DFT results

baddeleyite-type hafnium oxide, complex of a Si dopant on a Hf site and a Si dopant on a Hf site, charge -1, spin 1/2, about C1 symmetry, nucleus: O with 3 Hf at 2.09 to 2.15 Å, 2.75 Å from the atom with the most spin | HSE (remark: this charge is never the stable one) | ¹⁷O HFC principal value A$_{ii}$ (lowest in magnitude): -50.2 MHz | intermediate-magnitude principal value of the ¹⁷O hyperfine tensor: -50.4 MHz | ¹⁷O principal hyperfine coupling constant (largest in magnitude): -70.7 MHz | core-polarization contribution to the ¹⁷O isotropic hyperfine coupling constant: 4.67 MHz